First-principles data

Calculations on gaseous GaH(NMe2)⁺ (singlet, cation of: (dimethylamido)hydridogallium) with ωB97X-D3(BJ) yield a net Hirshfeld charge on the Ga atom of 0.86 e, a Hirshfeld net atomic charge of the lone H substituent at the central Ga of 0.01 e and a Hirshfeld (stockholder) charge on the dimethylamido moiety of 0.12 e.
With ωB97X-D3(BJ), we obtain for gaseous GaMe2(SMe)⁻ (doublet, anion of: (methanethiolato)dimethylgallium) a net Hirshfeld charge on the Ga atom of 0.05 e, a Hirshfeld group charge of each methyl ligand of -0.32 e, a Hirshfeld charge on the methanethiolato ligand of -0.42 e, a Hirshfeld spin on Ga of 0.70, a Hirshfeld spin population of each methyl group bound to the central atom of 0.11 and a Hirshfeld spin population on the methanethiolato ligand of 0.11.
With ωB97X-D3(BJ), we obtain for gaseous GaCl2(NC4H8)⁻ (doublet, anion of: dichloro(pyrrolidino)gallium) a net Hirshfeld charge on the Ga atom of 0.17 e, a Hirshfeld (stockholder) charge of each Cl atom of -0.39 e, a Hirshfeld charge on the pyrrolidino ligand of -0.38 e, a Hirshfeld spin on Ga of 0.67, a Hirshfeld spin population per Cl atom of 0.09 and a Hirshfeld spin population on the pyrrolidino ligand of 0.14.
With ωB97X-D3(BJ), we obtain for gaseous GaMe2(NCO)⁺ (doublet, cation of: (isocyanato)dimethylgallium) a net Hirshfeld charge on the Ga atom of 0.76 e, a least positive Hirshfeld (stockholder) charge on one coordinated methyl group of 0.09 e, a most positive Hirshfeld ligand charge q(CH3) of 0.28 e, a Hirshfeld charge on the isocyanato ligand of -0.12 e, a Hirshfeld spin on Ga of 0.12 and a minimum Hirshfeld spin population of an individual coordinated methyl group of 0.12.
Calculations on gaseous GaBr3(py)⁻ (doublet, anion of: tribromo(pyridine)gallium) with ωB97X-D3(BJ) yield a net Hirshfeld charge on the Ga atom of 0.37 e, a Hirshfeld (stockholder) charge of each Br atom of -0.30 e, a Hirshfeld charge on the pyridine ligand of -0.46 e, a Hirshfeld spin on Ga of 0.02, a Hirshfeld spin population per Br atom of 0.00 and a Hirshfeld spin population on the pyridine ligand of 0.97.
With ωB97X-D3(BJ), we obtain for gaseous GaMe2Et⁻ (doublet, anion of: ethyldimethylgallium) (remark: the ion is at best metastable) a net Hirshfeld charge on the Ga atom of 0.03 e, a Hirshfeld group charge of each methyl ligand of -0.34 e, a charge on the ethyl moiety from Hirshfeld population analysis of -0.35 e, a Hirshfeld spin on Ga of 0.74, a Hirshfeld spin population of each methyl group bound to the central atom of 0.09 and a Hirshfeld spin on the Et ligand of 0.09.
Calculations on gaseous GaMe(OSiH3) (name: methyl(siloxo)gallium) with ωB97X-D3(BJ) yield a net Hirshfeld charge on the Ga atom of 0.43 e, a q_Hirshfeld(CH₃) of -0.10 e, a Hirshfeld charge on the siloxo ligand of -0.33 e, a Hirshfeld spin on Ga of 0.69, an integrated Hirshfeld spin density on the methyl group of 0.21 and a Hirshfeld spin population on the siloxo ligand of 0.10.
Calculations on gaseous GaCl2(OH2) (name: aquadichlorogallium) with ωB97X-D3(BJ) yield a net Hirshfeld charge on the Ga atom of 0.33 e, a Hirshfeld (stockholder) charge of each Cl atom of -0.27 e, a Hirshfeld charge on the aqua ligand of 0.21 e, a Hirshfeld spin on Ga of 0.72, a Hirshfeld spin population per Cl atom of 0.12 and a Hirshfeld spin population on the aqua ligand of 0.04.
Calculations on gaseous Ga(Me-amd) (name: (N,N'-dimethylacetamidinato)gallium) with ωB97X-D3(BJ) yield a net Hirshfeld charge on the Ga atom of 0.18 e and a Hirshfeld charge on the N,N'-dimethylacetamidinato ligand of -0.18 e.
With ωB97X-D3(BJ), we obtain for gaseous Ga(tBu)2⁻ (singlet, anion of: bis(tert-butyl)gallium) a net Hirshfeld charge on the Ga atom of -0.09 e and a Hirshfeld charge on each tert-butyl ligand of -0.45 e.
With ωB97X-D3(BJ), we obtain for gaseous GaH(OH2)⁻ (doublet, in loosely held pieces, anion of: aquahydridogallium) a net Hirshfeld charge on the Ga atom of -0.58 e and a Hirshfeld spin on Ga of 0.88.
With ωB97X-D3(BJ), we obtain for gaseous GaMe2(NC4H8) (name: dimethyl(pyrrolidino)gallium) a net Hirshfeld charge on the Ga atom of 0.51 e, a Hirshfeld group charge of each methyl ligand of -0.16 e and a Hirshfeld charge on the pyrrolidino ligand of -0.19 e.
With ωB97X-D3(BJ), we obtain for gaseous GaCl2(SMe) (name: dichloro(methanethiolato)gallium) a net Hirshfeld charge on the Ga atom of 0.47 e, a Hirshfeld (stockholder) charge of each Cl atom of -0.20 e and a Hirshfeld charge on the methanethiolato ligand of -0.08 e.
With ωB97X-D3(BJ), we obtain for gaseous Ga(O2CH) (name: (formato)gallium) a net Hirshfeld charge on the Ga atom of 0.35 e and a Hirshfeld charge on the formato ligand of -0.35 e.
Calculations on gaseous GaMe2(nPr)⁻ (doublet, anion of: dimethyl(propyl)gallium) with ωB97X-D3(BJ) (remark: the ion is at best metastable) yield a net Hirshfeld charge on the Ga atom of 0.05 e, a Hirshfeld group charge of each methyl ligand of -0.34 e, a Hirshfeld charge on the propyl ligand of -0.37 e, a Hirshfeld spin on Ga of 0.72, a Hirshfeld spin population of each methyl group bound to the central atom of 0.09 and a Hirshfeld spin population on the propyl ligand of 0.11.
With ωB97X-D3(BJ), we obtain for gaseous Ga(GeH3)Cl2 (name: dichloro(germyl)gallium) a net Hirshfeld charge on the Ga atom of 0.41 e, a Hirshfeld charge on the germyl ligand of 0.03 e and a Hirshfeld (stockholder) charge of each Cl atom of -0.22 e.